First-principles data

Ti4Rh3 (I4/mmm), (107) surface | r2SCAN meta-GGA | workfunction 4.3 eV
orthorhombic CaTiO3 (Pnma) | Boltzmann equation in r²SCAN | proportion of κL due to wave-like phonon tunnelling at room temperature (Boltzmann equation, r2SCAN) 40.55 % | κL anisotropy (max/min) at room temperature from the r²SCAN phonon BTE 1.12 | worst-direction phonon thermal conductivity kph at room temperature (Boltzmann transport, r2SCAN) 3.09 W m-1 K-1 | ⟨Γ/ω⟩ (phonon BTE, r2SCAN, 300 K) 6.29 % | average lattice thermal conductivity at room temperature (r2SCAN) 3.22 W m-1 K-1 [expt.: thermal conductivity = 4.7 W/(m K) (298 K)]
Sr4Nb2O9 (P-3c1, no. 165) | r2SCAN meta-GGA | static dielectric constant 15
Sb4O5Cl2 (P2_1/c, no. 14) | r²SCAN+rVV10 | enthalpy of formation -1.4 eV/atom [expt.: formation enthalpy = -346.9 kcal/mol (298 K)]
fergusonite lutetium orthoniobate | r2SCAN meta-GGA | r2SCAN phonon thermal conductivity in the a direction at room temperature from Boltzmann transport theory 5.43 W m-1 K-1 | BTE-calculated b-direction phonon thermal conductivity κph at room temperature in r2SCAN 4.04 W m-1 K-1 | c-axis lattice thermal conductivity at room temperature from the Boltzmann transport equation with r2SCAN 5.29 W m-1 K-1 | phonon mean free path at 50% cumulative lattice thermal conductivity at room temperature (BTE, r2SCAN) 19.7 nm | κL (avg., isotopically pure, 300 K, r2SCAN-BTE) 4.95 W m-1 K-1 | Γ_4ph/Γ_total of heat-carrying phonons at room temperature (r2SCAN, BTE) 7.0 %
potassium tetraselenoantimonate (R3c, no. 161) | perturbation theory (r²SCAN) | high-frequency dielectric constant ε∞ used in the AMSET calculation 4.4
β-Ga2Se3 (Cc) | r²SCANh | theoretical direct band gap 2.21 eV | theoretical band gap including spin-orbit coupling 2.16 eV | ρ 4.98 g/cm^3 | E_compound − E_competing phases -22 meV atom⁻¹ [expt.: band gap = 1.98 eV (β, 300 K, electrical)]
CuIn5Se4S4 (P-42m), temperature: 300 | Boltzmann equation in PBEsol | average phonon thermal conductivity at room temperature from Boltzmann transport with the PBEsol functional 3.37 W m-1 K-1 | lattice thermal conductivity along the least conductive direction at room temperature (BTE, PBEsol) 2.88 W m-1 K-1 | ratio of κph in the most conductive direction to that in the least conductive (300 K, Boltzmann equation, PBEsol) 1.26 | mean relative phonon linewidth at room temperature (BTE, PBEsol) 1.53 % | relative contribution of phonon coherences to the lattice thermal conductivity at room temperature (BTE, PBEsol) 3.38 %
Ti2Co3Sn2 (R3m, no. 160) | r²SCAN+DMFT at 600 K with a fixed double counting | DMFT-calculated visible light transmission (VLT) through a 10 nm metal layer 18 % | paramagnetic gap from the DMFT optics calculation 0.0 eV | conductivity spectral weight from 0 to 0.5 eV in DMFT, normalised to its band-theory value 85 % | DMFT absorption coefficient at 5000 nm 8.6 per μm | R(5000 nm) from DMFT 59 % | DMFT solar absorptance of a flat surface 45.7 %
Ta8Co (I4/mmm, no. 139) | r²SCAN+rVV10 (remark: the magnetic order is undecided) | magnetic moment per atom 0.0 Bohr magnetons per atom
P2H (C2/m, no. 12) | DD-r²SCANH | bandgap difference (lowest direct − fundamental, DD-r2SCANH) 0.17 eV
dimagnesium silicate (P-3m1, no. 164) | r2SCAN meta-GGA | modulus of elasticity in shear 74 GPa | Young modulus 186 GPa [expt.: Mg2SiO4 (orthorhombic, Pnma): Young's modulus = 201 GPa (polycrystal, 293 K, isotropic average from single-crystal data); Mg2SiO4 (α, olivine, Pnma): shear modulus = 81.1 GPa (ultrasonic)]